Computed values

At the r2SCAN level, a Pd substitutional on Si in ZrSiO4 (space group I4_1/amd, No. 141) shows a Q_Bader(Pd), q = +2 of 1.59 e, a Q_Bader(Pd), q = +1 of 1.53 e, a Q_Bader(Pd), q = 0 of 1.38 e, a Q_Bader(Pd), q = -1 of 1.23 e, a Q_Bader(Pd), q = -2 of 0.94 e and a Q_Bader(Pd), q = -3 of 0.58 e.

According to r2SCAN, Pd on Zr's site in ZrO2 (space group P42/nmc) (remark: this charge state isn't settled) has a Q_Bader(Pd), q = +6 of 1.74 e.

According to r2SCAN+rVV10, a top Pd atom (originally bonded to 4 Cl) carrying 2 PEt3 on α-PdCl2(110) surface (1.55 nm² cell) has a QTAIM charge of the Pd atom of 0.29 e, a total Bader charge on the ligands of 1.02 e, a Pd atom outward displacement of 1.68 Å, a minimum bond length of the Pd atom to the surface of 2.45 Å and a no. of Pd-surface bonds left of 2.